cubic HfAgSn in F-43m by DFT-r2SCAN → E_f 0.07 eV/atom
trigonal YMg2Ir3 in P-3m1 by DFT-r2SCAN → ρ_calc 11.94 g/cm³, formation energy ΔEcp relative to the most competing phases 138 meV per atom, energy of cohesion 5.29 eV/atom, total density of states (TDOS) at EF 0.38 per eV per atom
orthorhombic sodium cyanate in Ima2 by DFT-PBE → mean atomic volume 14.5 Å^3/atom
tetragonal gallium tantalate in I41md by r²SCANh → mean atomic volume 10.8 Å^3/atom